Computed values

Task: estimate the r2SCAN result for Ti6Co2Pt intermetallic [Immm].
Answer: avg. Bader vol. (Ti) 12.1 Å^3, avg. Bader vol. (Co) 18.3 Å^3 and avg. Bader vol. (Pt) 28.5 Å^3

Task: estimate the r2SCAN result for La2Pt3AuZn4 intermetallic [P-4m2].
Answer: avg. Bader vol. (La) 21.6 Å^3, avg. Bader vol. (Pt) 25.1 Å^3, avg. Bader vol. (Au) 22.4 Å^3 and avg. Bader vol. (Zn) 13.7 Å^3

Q: What does r²SCAN+rVV10 give for strontium tin telluride (SrSn2Te4) [Cmcm]?
A: The avg. Bader vol. (Sr) is 20.3 Å^3, the avg. Bader vol. (Sn) is 25.0 Å^3 and the avg. Bader vol. (Te) is 40.9 Å^3.

Q: What does r²SCAN+U give for Li2Mn(AsO4)(CO3) [P21/m]?
A: The avg. Bader vol. (Li) is 3.6 Å^3, the avg. Bader vol. (Mn) is 8.2 Å^3, the avg. Bader vol. (C) is 3.5 Å^3, the avg. Bader vol. (As) is 7.5 Å^3 and the avg. Bader vol. (O) is 16.0 Å^3.

Q: What does r2SCAN give for Y6ZnS5 [C2/m]?
A: The avg. Bader vol. (Y) is 15.6 Å^3, the avg. Bader vol. (Zn) is 30.8 Å^3 and the avg. Bader vol. (S) is 27.5 Å^3.

Q: What does r2SCAN give for CaPt2Ga intermetallic [R-3m]?
A: The avg. Bader vol. (Ca) is 13.2 Å^3, the avg. Bader vol. (Pt) is 23.0 Å^3 and the avg. Bader vol. (Ga) is 13.3 Å^3.

Q: What does r2SCAN give for Hf2ZrZn [P4/mmm]?
A: The avg. Bader vol. (Hf) is 21.2 Å^3, the avg. Bader vol. (Zr) is 19.3 Å^3 and the avg. Bader vol. (Zn) is 20.2 Å^3.

Task: estimate the r²SCAN+rVV10 result for C6H15CdN9O3 [Cc].
Answer: avg. Bader vol. (Cd) 15.7 Å^3, avg. Bader vol. (C) 7.7 Å^3, avg. Bader vol. (O) 19.2 Å^3, avg. Bader vol. (N) 12.6 Å^3 and avg. Bader vol. (H) 4.3 Å^3

Q: What does r²SCAN+rVV10 give for barium scandium sulfide (Ba5ScS6) [C2/m]?
A: The avg. Bader vol. (Ba) is 27.5 Å^3, the avg. Bader vol. (Sc) is 11.8 Å^3 and the avg. Bader vol. (S) is 33.6 Å^3.

Task: estimate the r²SCAN+U result for Rb2BaNp2O7 [I4/mmm].
Answer: avg. Bader vol. (Rb) 26.5 Å^3, avg. Bader vol. (Ba) 23.1 Å^3, avg. Bader vol. (Np) 15.0 Å^3 and avg. Bader vol. (O) 15.7 Å^3

Task: estimate the r²SCAN+rVV10 result for rubidium lithium tin selenide (RbLiSnSe2) [C2/m].
Answer: avg. Bader vol. (Rb) 29.3 Å^3, avg. Bader vol. (Li) 3.6 Å^3, avg. Bader vol. (Sn) 29.5 Å^3 and avg. Bader vol. (Se) 41.0 Å^3

Task: estimate the r²SCAN+rVV10 result for PaP2S6 [P42/m].
Answer: avg. Bader vol. (Pa) 19.6 Å^3, avg. Bader vol. (P) 10.7 Å^3 and avg. Bader vol. (S) 30.4 Å^3

Task: estimate the r²SCAN+U result for Cs4U3Si4O17 [Cm].
Answer: avg. Bader vol. (Cs) 36.1 Å^3, avg. Bader vol. (U) 16.3 Å^3, avg. Bader vol. (Si) 2.8 Å^3 and avg. Bader vol. (O) 17.2 Å^3

Q: What does r²SCAN+rVV10 give for protactinium telluride (PaTe3) [P21/m]?
A: The avg. Bader vol. (Pa) is 21.9 Å^3 and the avg. Bader vol. (Te) is 36.0 Å^3.

Task: estimate the r2SCAN result for Sc6CoIn2 [P-62m].
Answer: avg. Bader vol. (Sc) 14.5 Å^3, avg. Bader vol. (Co) 33.9 Å^3 and avg. Bader vol. (In) 39.4 Å^3

Q: What does r2SCAN give for MnFeZnN [R3m]?
A: The avg. Bader vol. (Mn) is 10.6 Å^3, the avg. Bader vol. (Fe) is 10.8 Å^3, the avg. Bader vol. (Zn) is 15.2 Å^3 and the avg. Bader vol. (N) is 9.4 Å^3.